* BiTa3O9 (P21/m, No. 11): HSE calculated least direct gap 4.29 eV, calculated band gap with spin-orbit coupling 4.04 eV
* Ta2W4Mo3 (P3m1, No. 156): r²SCAN volume 16.2 Å³ per atom
* Sc2TeSe2 (R-3m, No. 166): the study of doping limits (r²SCAN+rVV10, against HSE06's band edges) p-type doping limit above the valence-band top 0.21 eV, n-type doping limit below the conduction-band bottom -0.05 eV
* Rb2(SH)(SeH) (Pm, No. 6): HSE volume 28.8 Å³ per atom
* realgar (tetraarsenic tetrasulfide): r²SCAN electrons' distance to the next band at their edge 0.28 eV, holes' least distance to the next band, among the states near their edge 0.14 eV, hole mass in the lightest direction 1.17 mₑ, hole mass in the heaviest direction 1.88 mₑ, distance from the holes' edge to the other spin's 0.00 eV, holes' distance to the next band at their edge 0.37 eV
* Li4O(OH)2 (I4/mmm, No. 139): GW (G0W0 from r²SCAN) calculated band gap 7.48 eV
* BiRh2Te3 (P21/m): r²SCAN density 8.80 g/cm³, energy above competing phases 47 meV/atom, cohesive energy 3.73 eV/atom, states at Fermi level 0.29 per eV per atom
* Nb4MoTe4(110) slab (I4/m, No. 87), slab: large: the study of adsorption in HSE06+D4 (starting from r²SCAN's structures) (remark: at this coverage) adsorption energy of H by HSE06+D4 0.50 eV, adsorption energy of OH by HSE06+D4 -0.34 eV, adsorption energy of H less that of OH by HSE06+D4 0.85 eV
* Sc2Ni6B (Fm-3m, No. 225): r²SCAN formation energy -0.49 eV per atom
* Ba4Mn4(P2NO6)(P2O7)3 (P1): r²SCAN+U volume 13.3 Å³ per atom
* RbTmHfSe4 (P-1, No. 2): HSE (remark: 4f levels left out) calculated band gap 2.17 eV
* Rh3GaSb (P4/nmm, No. 129), neutral V_Rh, μ_Rh at the Rh-rich limit: r²SCAN formation energy 0.90 eV
* MoReB4(10-10) slab (P-6m2, No. 187), slab: large: r²SCAN adsorption energy of H2O by r2SCAN -0.73 eV, adsorption energy of NH3 by r2SCAN -1.33 eV, adsorption energy of H2O less that of NH3 by r2SCAN 0.60 eV
* NiMn3Mo2N6 (P-3m1, No. 164): r²SCAN net magnetic moment 0.00 μB per atom
* KInO2 (Pna21, No. 33): HSE net magnetic moment 0.00 μB per atom
* Hf2Ta4Rh5Ir2Sb7(100) slab (P1, No. 1): r²SCAN (remark: may be polar) surface energy 1.80 J/m²